{"compound": "cristobalite-type boron arsenate", "system": "(110) in-plane biaxial strain of -2.4%", "method": "PET-MAD-S 1.6 (machine-learned potential)", "minimum optical phonon frequency ω_min at the Γ point (imaginary modes negative) [cm-1]": 213.0, "mean phonon thermal conductivity κph at a temperature of 300 K [W m⁻¹ K⁻¹]": 39.72, "lattice thermal conductivity perpendicular to the c axis at 300 K [W m⁻¹ K⁻¹]": 42.33, "lattice thermal conductivity parallel to c (300 K) [W m⁻¹ K⁻¹]": 34.52, "mean phonon thermal conductivity κph at 300 K, excluding phonon-isotope scattering [W m⁻¹ K⁻¹]": 39.85}
{"compound": "rhombohedral YInSe2", "space_group": "#166", "method": "MACE-MPA-0 (machine-learned potential)", "highest zone-center phonon frequency of the computed cell [cm-1]": 201.0}
{"compound": "monoclinic K2SrCd2S4", "space_group": "#12", "method": "DFT (r2SCAN)", "atomic volume [Å3/atom]": 27.7}
{"compound": "ε-Ag3Sn", "system": "-1.5% axial strain in the [010] direction", "method": "TM", "remark": "doubtful", "N(E) within ~0.2 eV of EF [states/eV per atom]": 0.252}